Calculated properties

AlN(10-10) fully covered with Al-NH2 and N-H groups (one NH2 per top Al, one H per top N), Al atom (bonded to 2 C and Cl, and to N of the surface) of intact adsorbed AlMe2Cl, adsorbed at an areal density of 1.08/nm² / r2SCAN ΔSCF on r2SCAN+rVV10 geometries (remark: not checked against measurements) / Al 2p3/2 XPS chemical shift vs. gas-phase Al(CH3)2Cl (its Al bonded to 2 C and Cl) -3.10 eV / ΔE_IS(Al 2p3/2) vs. Al bonded to 2 C and Cl in gaseous AlMe2Cl -1.80 eV / screening (final-state) component of the Al 2p3/2 XPS shift relative to Al bonded to 2 C and Cl in free Me2AlCl molecules -1.30 eV